We ran DFT-PBEsol on the Zr-Fe-Pd compound Zr2FePd [P4/mmm, #123] (parallel spin configuration) and found that its theoretical energy band gap is 0.00 eV. When Cs2AgRhCl6 (cesium silver rhodium chloride) [Fm-3m, #225] is calculated with DFT-PBEsol, the theoretical energy band gap is 0.43 eV. When the Ag-In compound Ag3In2 [Fddd, #70] is calculated with AM05, the theoretical energy band gap is 0.00 eV. We ran LDA (VWN) on Ge2PdRuSi2 [R-3m, #166] and found that its theoretical energy band gap is 0.00 eV. We ran HSE06+D3(BJ) on CH2N4 [P1, #1] and found that its theoretical energy band gap is 6.84 eV. When CaHLi2P [Cmcm, #63] (at the lattice parameters of Li2SrPH) is calculated with evGW0@r2SCAN, the theoretical energy band gap is 2.56 eV. We ran SCAN+rVV10 on AgBaNaS4Sn [I-4, #82] and found that its theoretical energy band gap is 1.54 eV. We ran HSE06+D3 on Cl3Ge [R-3, #148] and found that its theoretical energy band gap is 4.88 eV. We ran WC on Pt2In [P63/mmc] (+2% biaxial strain in the (0001) plane) and found that its theoretical energy band gap is 0.00 eV. We ran r2SCAN+D3(BJ) on C26H10N4Se4 [P-1] (on the lattice of C26H10N4S4) and found that its theoretical energy band gap is 0.35 eV. We ran r2SCAN-L on CdCu2S3SeSn [P1, #1] (remark: doubtful: the gap is so narrow that the bands may be crossed or inverted) and found that its theoretical energy band gap is 0.10 eV. We ran DFT-HSE06 on tetragonal calcium titanium oxide (-1.5% axial strain in the [110] direction) and found that its theoretical energy band gap is 3.89 eV. Experimentally, unstrained CaTiO3 (Pnma) has a band gap of 3.4 eV (ceramic, approximate). We ran DFT-HSE06 on BaRu2SiP [I4mm] (-3% uniaxial strain along [001]) and found that its theoretical energy band gap is 0.00 eV. We ran r2SCAN+rVV10 on the Fe-Pt-Ni compound FePt3Ni2 [P-1, #2] (ordered, space group P-1) and found that its theoretical energy band gap is 0.00 eV. We ran AM05 on delafossite copper(I) aluminate [R-3m, #166] (+2% axial strain in the [1-100] direction) and found that its theoretical energy band gap is 1.93 eV. When CsCl-type lanthanum monoantimonide [Pm-3m, #221] is calculated with MS0, the theoretical energy band gap is 0.00 eV. Measurements on LaSb (NaCl type, Fm-3m) find a band gap of 0 eV (a metal, no gap).